* brannerite-type manganese metavanadate (space group C2/m): r²SCAN+U formation energy -2.3 eV/atom [experiment: formation enthalpy = -477.9 kcal/mol (298 K, calorimetry)]
* Hf3Fe2 (space group P4/mmm): r²SCAN formation energy -0.1 eV/atom
* Co2 Hf2 In1 Ir2 Zn1 (space group P-4m2): r²SCAN formation energy -0.5 eV/atom
* K2NaThF8 (space group Pmmm): r²SCAN formation energy -3.4 eV/atom
* C28H26N4O8 (space group P-1): r²SCAN+rVV10 formation energy -0.3 eV/atom
* ordered NaBr<sub>0.2</sub>Cl<sub>0.8</sub> (space group R-3m): r²SCAN formation energy -2.0 eV/atom
* Br4 Cs2 S2 U1 (space group C2/m): r²SCAN+rVV10 formation energy -1.6 eV/atom
* C<sub>14</sub>H<sub>14</sub>CdN<sub>2</sub>O<sub>5</sub> (space group P-1): r²SCAN+rVV10 formation energy -0.4 eV/atom
* Au1 Mg3 Rh2 (space group P4/mmm): r²SCAN formation energy -0.6 eV/atom
* Ba2 Cd1 Pa1 S5 (space group Cmc2<sub>1</sub>): r²SCAN+rVV10 formation energy -1.9 eV/atom
* Hf2CrNi9 (space group P4/mmm): r²SCAN formation energy -0.3 eV/atom
* Cr1 N4 Y2 (space group P2<sub>1</sub>/m): r²SCAN formation energy -1.3 eV/atom